compound  space group  system  functional  magnetic moment per atom [μB per atom]
Ni₂Fe₇  P3̄m1  biaxially strained by +3.6% in the (0001) plane  BEEF-vdW  2.2
orthorhombic CoMnSi  -  -  LAK  1.3
YMnFeSi2  C2  -  DFT (PBEsol)  0.5
DyCsO₂  R3̄m  -  OFR2  1.2
Pb₂NiGd  P4/nmm  constrained to the GdNiSb₂ lattice  DFT (PBEsol)  1.8
CoIr4Zn  P4/mmm  -  DFT (PBEsol)  0.2
vanadium(IV) carbide  P6̄m2  -  DFT-LDA  0.0
PbFeCa₂O₆  I4/m  constrained to the Sr₂FePbO₆ lattice  DFT (PBEsol)  0.3
zincblende vanadium(II) sulfide  -  -  DFT (PBEsol)  1.1
MnFeCo6  I4/mmm  -  HSE06 hybrid DFT  2.2
Mn₆Te₅S  R3  uniaxially strained by +1.6% along [112̄0]  DFT (PBEsol)  0.0
NiCs₂F₄  I4/mmm  -  DFT-LDA  0.0